| Crystal | Space group | Theory | Result |
|---|---|---|---|
| SnH$_{5}$C$_{2}$PO$_{3}$ | Cc, no. 9 | r2SCAN+rVV10 | E above hull 17 meV atom⁻¹; cohesive energy per atom 4.50 eV atom⁻¹; D$_{calc}$ 2.84 g cm⁻³; SOC-corrected formation energy -0.947 eV atom⁻¹ |
| Sr$_{4}$BiSbO | Cmcm, no. 63 | r2SCAN+rVV10 | E above hull 1 meV atom⁻¹; cohesive energy per atom 4.07 eV atom⁻¹; D$_{calc}$ 5.39 g cm⁻³; SOC-corrected formation energy -1.781 eV atom⁻¹ |
| Bi$_{2}$ScO$_{4}$I | P4/mmm, no. 123 | r2SCAN shifted to the HSE06 gap + spin-orbit coupling | calculated onset energy in excess of the band gap E$_{g}$ 0.41 eV; direct absorption onset at α = 10 μm⁻¹ 2.95 eV; direct optical absorption coefficient α at λ = 589 nm 0.00 per μm; photovoltaic efficiency limit of a 0.5 μm film from direct optical transitions 13.1 % |
| YScHf2As4 | P2/m | DFT-r2SCAN | σ$_{abs}$/V for a small spherical nanoparticle in water at λ = 400–700 nm 13 μm²/μm³; σ$_{abs}$/V for a small spherical nanoparticle in water at λ = 700–1350 nm 13 μm²/μm³ |
| CaPd3Ge | P4mm | DFT-r2SCAN | magnitude of e²qQ/h at the Ge site 40.5 MHz; highest-frequency Ge NQR line 6.74 MHz |
| HfZrAuN | Cmcm, no. 63 | DFT-r2SCAN | interband imaginary permittivity ε″ at 0.5 eV 39; interband imaginary permittivity ε″ at 0.75 eV 35; interband imaginary permittivity ε″ at 1 eV 29; interband imaginary permittivity ε″ at 1.25 eV 27; interband imaginary permittivity ε″ at 1.5 eV 28; interband imaginary permittivity ε″ at 2 eV 22 |
| ordered YCuSn$_{0.5}$Ge$_{0.5}$ | P3m1, no. 156 | DFT-HSE06 | calculated fundamental gap including spin–orbit effects 0.00 eV |
| K$_{3}$Pm$_{2}$SmO$_{6}$ | C2/m, no. 12 | DFT-r2SCAN | Sm–O nearest-neighbor distance 2.37 Å; Pm–O nearest-neighbor distance 2.39 Å; K–O nearest-neighbor distance 2.82 Å |
| Ta5W4Cr | P4/mmm | DFT-r2SCAN | unscreened free-electron (Drude) plasma energy 6.83 eV; lowest principal unscreened plasma frequency 5.99 eV; lowest plasmon energy 23.81 eV; plasmonic figure of merit −ε′/ε″ at 633 nm 0.09; solar absorptance at zero transmittance 36 %; luminous transmittance T$_{lum}$ for a 10 nm thin film 26 % |
| La$_{2}$MgAs$_{2}$ | P4/mbm, no. 127 | r2SCAN+rVV10 | La–As nearest-neighbor distance 2.96 Å; Mg–As nearest-neighbor distance 2.98 Å |
| RuSiP$_{3}$O$_{11}$ | R$\bar{3}$c, no. 167 | DFT-r2SCAN | B$_{0}$ 59 GPa |
| NaLiMgSe$_{2}$ | P3m1, no. 156 | DFT-r2SCAN | magnitude of e²qQ/h at the Li site 0.137 MHz; highest-frequency Li NQR line 0.069 MHz; electric field gradient V$_{zz}$ at Mg -0.58 ×10²¹ V/m²; quadrupole asymmetry parameter for magnesium 0.00; magnitude of e²qQ/h at the Mg site 2.79 MHz; highest-frequency Mg NQR line 0.836 MHz |
| Ca$_{4}$PdGe$_{3}$ | Pmm2, no. 25 | DFT-r2SCAN | shear elastic modulus 29.2 GPa; Young modulus 73.2 GPa; Poisson ratio 0.25; D$_{calc}$ 4.05 g cm⁻³; incompressibility K 49.0 GPa; A$_{U}$ 0.08 |
| K$_{3}$GdTe$_{2}$O$_{9}$ | P6$_{3}$/mmc, no. 194 | DFT-r2SCAN | 3p orbital population per K atom (occupied states) 6.0; DOS-weighted average of E − E$_{VBM}$ over occupied K 3p states -11.58 eV; 5d orbital population per Gd atom (occupied states) 1.3; DOS-weighted average of E − E$_{VBM}$ over occupied Gd 5d states -2.88 eV; 4f orbital population per Gd atom (occupied states) 7.1; DOS-weighted average of E − E$_{VBM}$ over occupied Gd 4f states -2.17 eV |
| RaGa$_{2}$Br$_{8}$ | C2/m, no. 12 | r2SCAN+rVV10 | E above hull 0.0 meV atom⁻¹; cohesive energy per atom 3.14 eV atom⁻¹; D$_{calc}$ 4.41 g cm⁻³; SOC-corrected formation energy -1.351 eV atom⁻¹ |
| SrV$_{2}$O$_{6}$ | C2/c, no. 15 | DFT-r2SCAN | 3d orbital population per V atom (occupied states) 2.9; DOS-weighted average of E − E$_{VBM}$ over occupied V 3d states -2.74 eV; 2p orbital population per O atom (occupied states) 4.8; DOS-weighted average of E − E$_{VBM}$ over occupied O 2p states -1.66 eV |